Cd2As3I (space group C2/c), +1% biaxial strain in the (010) plane
functional: PET-OMAD-S+D3(BJ) (machine-learned potential)
E_strain: 0.887 meV atom⁻¹
half-trace of the in-plane stress tensor (compression negative): 0.582 GPa

PdCaPO6 (space group P312, trigonal), -3.6% (0001) biaxial strain
functional: PBEsol
E_strain: 33.51 meV atom⁻¹
half-trace of the in-plane stress tensor (compression negative): -13.48 GPa

Ni3Si (space group Pm-3m), -2% biaxial strain in the (110) plane
functional: MACE-MPA-0 (machine-learned potential)
E_strain: 11.12 meV atom⁻¹
half-trace of the in-plane stress tensor (compression negative): -8.420 GPa

Rh2Sr2GeSi (space group P4mm, tetragonal), (001) in-plane biaxial strain of -3%, no out-of-plane cell relaxation
functional: PBEsol
remark: doubtful
E_strain: 24.39 meV atom⁻¹

Bi3In2Sb (space group P-6m2, hexagonal), -4.5% [0001] uniaxial strain
functional: PET-MAD-S 1.6 (machine-learned potential)
E_strain: 10.97 meV atom⁻¹
σ_uniaxial (tensile > 0): -3.432 GPa

MoSiGe (space group P3212), +1.5% biaxial strain in the (11-20) plane
functional: PET-MAD-S 1.6 (machine-learned potential)
E_strain: 7.751 meV atom⁻¹
half-trace of the in-plane stress tensor (compression negative): 5.761 GPa

LaTiNi2Ge2 (space group P-3m1), +3% biaxial strain in the (0001) plane
functional: PET-OMat-S (machine-learned potential)
E_strain: 23.06 meV atom⁻¹
half-trace of the in-plane stress tensor (compression negative): 6.753 GPa

marcasite FeS2 (space group Pnnm, orthorhombic), +1.2% [010] uniaxial strain
functional: PBEsol
E_strain: 2.506 meV atom⁻¹
σ_uniaxial (tensile > 0): 4.965 GPa

In3Pd2 (space group P-3m1, trigonal), -1% (10-10) biaxial strain
functional: PBEsol
remark: doubtful
E_strain: 2.380 meV atom⁻¹

Pd7Fe (space group Fm-3m, cubic), (110) in-plane biaxial strain of +2.25%, no out-of-plane cell relaxation
functional: PBEsol
E_strain: 18.93 meV atom⁻¹
half-trace of the in-plane stress tensor (compression negative): 8.942 GPa

NiHf2Si2 (space group C2/m, monoclinic), (001) in-plane biaxial strain of +2.4%, no out-of-plane cell relaxation
functional: r²SCAN
remark: doubtful
E_strain: 20.76 meV atom⁻¹

V2CaO6 (space group C2/m, monoclinic), -2.4% (001) biaxial strain
functional: SevenNet-0 (machine-learned potential)
remark: doubtful: it relaxed to a cell whose proportions differ from the given one's by over 8%
E_strain: 3.472 meV atom⁻¹
half-trace of the in-plane stress tensor (compression negative): -1.389 GPa

Al2Cr3MoC2 (space group P3m1, trigonal), +1% (10-10) biaxial strain
functional: PET-OMat-S (machine-learned potential)
E_strain: 2.566 meV atom⁻¹
half-trace of the in-plane stress tensor (compression negative): 3.486 GPa

SiO2 (space group Cc, monoclinic), +1.5% (001) biaxial strain
functional: Tersoff (force field)
E_strain: 3.178 meV atom⁻¹
half-trace of the in-plane stress tensor (compression negative): 2.155 GPa

BiHfMg2O6 (space group R3, rhombohedral), (0001) in-plane biaxial strain of +2.4%, no out-of-plane cell relaxation
functional: r²SCAN
remark: doubtful
E_strain: 14.63 meV atom⁻¹

RuTiHf2 (space group P4/mmm, tetragonal), -1.5% (001) biaxial strain
functional: r²SCAN
remark: doubtful
E_strain: 7.410 meV atom⁻¹

CoCa8 (space group Fm-3m, cubic), -1.5% [110] uniaxial strain
functional: PET-OMAD-S (machine-learned potential)
E_strain: 0.786 meV atom⁻¹
σ_uniaxial (tensile > 0): -0.457 GPa

Cu3CS4 (space group I-42m, tetragonal), +1% [001] uniaxial strain
functional: r²SCAN+D3(BJ)-ATM
E_strain: 0.384 meV atom⁻¹
σ_uniaxial (tensile > 0): 0.767 GPa

CdPb2S2Se (space group Imm2, orthorhombic), under +0.75% shear between [001] and [100]
functional: MACE-MPA-0 (machine-learned potential)
E_strain: 0.084 meV atom⁻¹
tangential stress: 0.148 GPa

Ba2Ru2AsPF2 (space group Imma), +4.5% shear strain between [100] and [001]
functional: PBEsol
E_strain: 4.778 meV atom⁻¹
tangential stress: 1.737 GPa

Fe2Pd5 (space group C2/c), -2.4% uniaxial strain along [010]
functional: EAM (force field)
E_strain: 4.123 meV atom⁻¹
σ_uniaxial (tensile > 0): -3.894 GPa

BiSr3O6 (space group R-3, rhombohedral), under uniaxial strain of +1% in the [0001] direction, other dimensions fixed
functional: MACE-MPA-0 (machine-learned potential)
E_strain: 0.533 meV atom⁻¹
σ_uniaxial (tensile > 0): 1.001 GPa

C3H5N3O8 (space group Cmc2_1, orthorhombic), -0.5% (001) biaxial strain
functional: rVV10
E_strain: 0.067 meV atom⁻¹
half-trace of the in-plane stress tensor (compression negative): -0.219 GPa

Be3CdHg3S7 (space group R3m), -1% uniaxial strain along [0001]
functional: SevenNet-0 (machine-learned potential)
E_strain: 0.626 meV atom⁻¹
σ_uniaxial (tensile > 0): -0.945 GPa